Simulation summary

Calculations on Ba2Mg2SeS3 [Pmm2] (+2% uniaxial strain along [001]) with GGA-PBEsol yield a softest optical mode frequency at q = 0 (negative if unstable) of 46.85 1/cm, an ε_∞ (isotropic average) of 5.366 and a zero-frequency electronic refractive index (directional average) of 2.317.
Calculations on tetragonal AlB₃N₄ [P-4m2] ((001)-plane biaxial strain: +3.6%) with HSE yield a calculated min. direct gap of 4.394 eV.
With PET-OMAD-S (machine-learned potential), we obtain for rhombohedral SnAg₅ [R32] a softest optical mode frequency at q = 0 (negative if unstable) of 61.52 1/cm.
With DD-PBE0, we obtain for Na3LiH4Te4 [P1] a calculated bandgap of 4.36 eV.
Calculations on triclinic MoOBr₂Cl₂ [P1] with r2SCAN+rVV10 yield an atomic volume of 24.4 Å³ per atom.
Calculations on monoclinic Hg₄S₂SeTe [Cm] (keeping the Pb₄S₂SeTe lattice) with r²SCAN (remark: without LO-TO splitting) yield a highest optical phonon frequency at Γ of 267 1/cm.
Calculations on tetragonal Sn₂La₄Ca₂PN [I4/mmm] with HSE yield a heat of formation of -1.00 eV per atom.
With GGA-PBEsol, we obtain for tetragonal Ba₄SiP [P4/mmm] an electronic density of states near the Fermi level (within about 0.2 eV) of 0.753 states/eV per atom, a Voigt–Reuss–Hill shear modulus of 10.06 GPa, a modulus of elasticity (Hill average) of 26.91 GPa, an elastic stiffness coefficient c11 of 41.44 GPa, an elastic stiffness coefficient c12 of 27.39 GPa and an elastic stiffness coefficient c13 of 13.87 GPa.
With r2SCAN+D3(BJ)-ATM, we obtain for orthorhombic AgYSrSeTe₂ [Cmcm] a heat of formation of -1.55 eV per atom.
Calculations on tetragonal RuWVTa [P4mm] with LDA yield an atomic volume of 14.6 Å³ per atom.
With MACE-MPA-0 (machine-learned potential), we obtain for LuCo2Ge2 [I4/mmm] (-1.5% uniaxial strain along [001]) (remark: without LO-TO splitting) a highest optical phonon frequency at Γ of 274 1/cm.
Calculations on cubic ZnCdTl₂F₆ [Fm-3m] with r²SCAN yield a heat of formation of -2.31 eV per atom.